Task: estimate the HSE result for a neutral aluminum vacancy ($\mathrm{V_{Al}}$) (next to 8 Al, 3 Ti and 1 W) in TiNbWAl$_{9}$ in Cm, no. 8 (pure-element reservoirs, 36-atom supercell) (remark: doubtful: it includes the strain energy of another functional's geometry).
Answer: ΔE$_{f}$ 2.45 eV